{"compound": "PdNiCo6Si8", "space_group": "R3", "method": "r²SCAN+rVV10", "remark": "doubtful: it includes the strain energy of another functional's geometry", "alloy formation enthalpy from the R3 parent compounds Co3NiSi4 and Co3PdSi4 [meV/atom]": 1.499}